First-principles data

Al (space group Fm-3m), dissolved Ag
functional: r2SCAN meta-GGA
remark: this method missed its lab check on differences between solutes
equilibrium vacancy-mechanism diffusion activation energy Q, measured from its lowest-energy site: 1.40 eV